Calculated properties

According to HSE06 + SOC, holes in CuSbS3 (R-3) has a Seebeck coefficient at 900 K (doping 1e+18 per cm³) of 347 μV/K, a Seebeck coefficient at 900 K (doping 1e+19 per cm³) of 545 μV/K, a Seebeck coefficient at 900 K (doping 1e+20 per cm³) of 355 μV/K and a Seebeck coefficient at 900 K (doping 1e+21 per cm³) of 160 μV/K.
According to HSE06 + SOC, electrons in the conduction band of γ-dicalcium silicate (Pnma, #62) has a highest power factor over relaxation time (300 K) of 3.0 ×10¹⁰ W/(m K² s), a highest power factor over relaxation time (600 K) of 8.4 ×10¹⁰ W/(m K² s) and a highest power factor over relaxation time (900 K) of 15 ×10¹⁰ W/(m K² s).
According to r2SCAN+rVV10, zinc tin antimonide (I4̄2d, #122) has a mean on site force constant (Zn) of 92 N/m, a mean on site force constant (Sn) of 139 N/m and a mean on site force constant (Sb) of 134 N/m.
According to r2SCAN+U, Ni₂Co(PO₄)₂ (P2₁, #4) (at T = 600 K) has a lattice thermal conductivity (a) of 2.7 W/(m K), a lattice thermal conductivity (b) of 4.0 W/(m K) and a lattice thermal conductivity (c) of 2.7 W/(m K).